compound & space group & case & functional & remark & result \\
\hline
trigonal TiCrN$_2$ & P$\bar{3}$m1 & biaxial ε$_∥$ = -1%, (0001) plane & PBEsol & - & DOS within ~0.4 eV of E$_F$ 0.637 states/eV per atom; spin polarization near the Fermi level 34.64 %; largest atomic spin magnetic moment 2.178 μ_B; strain energy E$_s$ 3.124 meV per atom; ⟨σ$_∥$⟩ (tension positive) -5.107 GPa \\
orthorhombic Ag$_{11}$CuSn$_4$ & Fmm2 & biaxial ε$_∥$ = -1.5%, (010) plane & r2SCAN & - & DOS within ~0.4 eV of E$_F$ 0.242 states/eV per atom; strain energy E$_s$ 2.601 meV per atom; ⟨σ$_∥$⟩ (tension positive) -1.655 GPa \\
tetragonal MgTi$_{11}$Si$_8$ & P4/m & +1.6% biaxial (001) strain at constant perpendicular cell length & WC & - & DOS within ~0.4 eV of E$_F$ 0.767 states/eV per atom \\
rhombohedral MgCuGaAl$_3$O$_8$ & R3m & - & PBEsol & doubtful & DOS within ~0.4 eV of E$_F$ 0.238 states/eV per atom; spin polarization near the Fermi level -76.05 % \\